Simulation summary

Q: What does r2SCAN give for vacancy-mediated migration of Rh in zirconium disilicide (ZrSi2) (space group Cmcm, orthorhombic) (on Si's site, paired with a Si vacancy, axes c < a < b) (remark: not checked against measurements)?
A: The solute-vacancy binding energy (positive if they attract) is -0.29 eV.

Q: What does r2SCAN give for In migration by the vacancy mechanism in WC (space group P-6m2) (on C's site, paired with a vacancy of C) (remark: not checked against measurements)?
A: The solute-vacancy binding energy (positive if they attract) is 0.54 eV.

Q: What does RPBE on r2SCAN geometries give for vacancy-mediated migration of Y in molybdenum phosphide (MoP) (space group P-6m2, hexagonal) (substitutional on the Mo site, paired with V_Mo) (remark: not checked against measurements; a structure wasn't relaxed in its final electronic state)?
A: The solute-vacancy binding energy (positive if they attract) is 0.24 eV.

Q: What does PBEsol on r2SCAN geometries give for vacancy-mediated migration of Mn in Ru2Al3 (space group I4/mmm, tetragonal) (substitutional on the Ru site, paired with V_Ru) (remark: not checked against measurements)?
A: The solute-vacancy binding energy (positive if they attract) is 0.05 eV.

Q: What does RPBE on r2SCAN geometries give for vacancy-mediated migration of Pd in diniobium nitride (Nb2N) (space group P-31m, trigonal) (substitutional on the Nb site, paired with V_Nb) (remark: not checked against measurements)?
A: The solute-vacancy binding energy (positive if they attract) is 0.25 eV.

Task: estimate the RPBE on r2SCAN geometries result for vacancy-mediated migration of Be in pentatitanium trisilicide (Ti5Si3) (space group P63/mcm, hexagonal) (substitutional on the Ti site, paired with V_Ti) (remark: not checked against measurements).
Answer: solute-vacancy binding energy (positive if they attract) 0.07 eV

Q: What does optB86b-vdW on r2SCAN geometries give for vacancy-mediated migration of In in molybdenum monocarbide (MoC) (space group P-6m2, hexagonal) (substitutional on the C site, paired with V_C) (remark: not checked against measurements)?
A: The solute-vacancy binding energy (positive if they attract) is 0.47 eV.

Task: estimate the r2SCAN result for vacancy-mediated migration of Ti in vanadium nitride (VN) (space group P-6m2, hexagonal) (on the V sublattice, in a pair with one V vacancy) (remark: not checked against measurements).
Answer: solute-vacancy binding energy (positive if they attract) 0.38 eV

Q: What does PBEsol on r2SCAN geometries give for vacancy-mediated migration of Be in tungsten disilicide (WSi2) (space group I4/mmm, tetragonal) (substitutional on the Si site, paired with V_Si) (remark: not checked against measurements; may not be converged with the cell's size)?
A: The solute-vacancy binding energy (positive if they attract) is -0.35 eV.

Q: What does optB86b-vdW on r2SCAN geometries give for Sn migration by the vacancy mechanism in HfN (space group Fm-3m) (on N's site, paired with a vacancy of N) (remark: not checked against measurements)?
A: The solute-vacancy binding energy (positive if they attract) is 0.33 eV.

Q: What does RPBE on r2SCAN geometries give for vacancy-mediated migration of Co in molybdenum disilicide (MoSi2) (space group I4/mmm, tetragonal) (substitutional on the Mo site, paired with V_Mo) (remark: not checked against measurements; may not be converged with the cell's size)?
A: The solute-vacancy binding energy (positive if they attract) is 0.17 eV.

Task: estimate the RPBE on r2SCAN geometries result for vacancy-mediated migration of Cd in zirconium diboride (ZrB2) (space group P6/mmm, hexagonal) (substitutional on the Zr site, paired with V_Zr) (remark: not checked against measurements; may not be converged with the cell's size).
Answer: solute-vacancy binding energy (positive if they attract) -0.02 eV